Simulation summary

At the DFT (LDA) level, Rb2ZrClI5 (space group I4mm) shows an enthalpy of formation of -1.64 eV/atom. According to RPA@r2SCAN, rhombohedral ZnCP2 (space group #166) has an enthalpy of formation of 0.59 eV/atom. According to WC, BaSrPtGa (space group R3m) has an enthalpy of formation of -0.64 eV/atom. According to MACE-MPA-0+D3(BJ) (machine-learned potential), monoclinic Zn3Mg2Se3TeS (space group #8) has an enthalpy of formation of -0.84 eV/atom. At the DFT-HSE06 level, trigonal TaVCN (space group #157) (remark: doubtful: it includes the strain energy of another functional's geometry) shows an enthalpy of formation of -0.69 eV/atom. At the DFT-r2SCAN level, Co4CdInGe4 (space group C2/m) shows an enthalpy of formation of 0.11 eV/atom. At the DFT (LDA) level, ZrVSn (space group I4/mmm) (remark: doubtful: it includes the strain energy of another functional's geometry) shows an enthalpy of formation of -0.30 eV/atom. According to DFT-PBEsol, tetragonal Mn2BaAs2O (space group #123) has an enthalpy of formation of -0.93 eV/atom. According to r2SCAN-L, hexagonal ordered W0.8Mo0.2N (space group #187) has an enthalpy of formation of -0.22 eV/atom. At the OFR2 level, orthorhombic Al5Ta3 (space group #42) shows an enthalpy of formation of -0.13 eV/atom. At the SevenNet-l3i5 (machine-learned potential) level, CoNi3Al2 (space group P2/m) shows an enthalpy of formation of -0.45 eV/atom. At the BEEF-vdW level, monoclinic Cd3MgS3Se (space group #8) shows an enthalpy of formation of -0.86 eV/atom. At the optB88-vdW level, Nb4AuZnC2 (space group P-6m2) (remark: doubtful: it includes the strain energy of another functional's geometry) shows an enthalpy of formation of -0.43 eV/atom. According to MS-PBEl, orthorhombic ordered PbS0.75Se0.25 (space group #47) has an enthalpy of formation of -0.45 eV/atom. At the PET-OMat-S (machine-learned potential) level, WRh4 (space group I4/m) shows an enthalpy of formation of -0.15 eV/atom. At the DFT-HSE06 level, WCo2Cu (space group I4/mmm) (remark: doubtful: a missing or small moment may come from starting with too little spin, or none) shows an enthalpy of formation of 0.48 eV/atom. At the RPA@r2SCAN level, hexagonal ZnNiBa (space group #187) shows an enthalpy of formation of -0.13 eV/atom. At the revTPSS level, hexagonal Mg5Si (space group #189) shows an enthalpy of formation of 0.05 eV/atom. At the MACE-MPA-0 (machine-learned potential) level, rhombohedral Zn3Cd5Se4Te4 (space group #160) shows an enthalpy of formation of -0.53 eV/atom. According to PET-OMAD-S (machine-learned potential), tetragonal In3Cu3NbTa (space group #99) has an enthalpy of formation of 0.16 eV/atom. At the DFT-r2SCAN level, YCuAl5 (space group P4/mmm) shows an enthalpy of formation of -0.30 eV/atom. According to r2SCAN+D3(BJ), triclinic Sc2AsPSe8 (space group #1) has an enthalpy of formation of -0.74 eV/atom. At the DFT-r2SCAN level, orthorhombic Ba4AsBr4Cl (space group #71) shows an enthalpy of formation of -2.38 eV/atom. At the DFT-HSE06 level, trigonal B5AlAs2Sb4 (space group #156) (remark: doubtful: it includes the strain energy of another functional's geometry) shows an enthalpy of formation of 0.27 eV/atom. At the MS1 level, rhombohedral Fe3ZnY2 (space group #166) (remark: doubtful) shows an enthalpy of formation of -0.05 eV/atom. At the rVV10 level, AlB2N2P (space group P3m1) shows an enthalpy of formation of -0.49 eV/atom. At the DFT-PBEsol level, tetragonal LaMg2Si2 (space group #123) shows an enthalpy of formation of -0.51 eV/atom. At the r2SCAN+D3(BJ) level, trigonal Sn2SiS3Se3 (space group #156) shows an enthalpy of formation of -0.46 eV/atom. At the MS2 level, cubic SnTiBa2O6 (space group #225) shows an enthalpy of formation of -2.91 eV/atom. According to MS2, cubic Mo4ZrNb (space group #216) has an enthalpy of formation of -0.01 eV/atom. At the DFT-r2SCAN level, orthorhombic VAg3S2Te2 (space group #35) shows an enthalpy of formation of -0.36 eV/atom. At the DFT-r2SCAN level, rhombohedral AlYCO (space group #166) shows an enthalpy of formation of -1.89 eV/atom.